Calculated properties

Crystal, Symmetry, Theory, Bulk modulus [GPa]
Ba₂H₂BrCl₃, "Pm, No. 6", r2SCAN, 31
Pd₂AgAuSb₈, "I4/mmm, No. 139", PBEsol, 88
MnCoAl, "P4/nmm, No. 129", MACE-MPA-0 (machine-learned potential), 166
Ti₄PdAu, "P4/mmm, No. 123", r2SCAN, 148
YSc₄, "I4/m, No. 87", PET-OMAD-S (machine-learned potential), 46
TiRhZn, "P3̄m1, No. 164", PET-MAD-S 1.6 (machine-learned potential), 157
Y₂ZrP₃, "I4/mmm, No. 139", PBEsol, 108
Ag₄In₄Se₅S₃, "P1, No. 1", MACE-MPA-0 (machine-learned potential), 43
Ti₆AlGaC, "F4̄3m, No. 216", SevenNet-l3i5 (machine-learned potential), 119
Lu₂Sc₂HfN₄, "Cm, No. 8", PET-OMat-S (machine-learned potential), 157
Hf₂ZrSn₂S₁₀, "Cm, No. 8", SevenNet-0+D3(BJ) (machine-learned potential), 37
BaLaAu2Zn2, P-3m1, MACE-MPA-0 (machine-learned potential), 46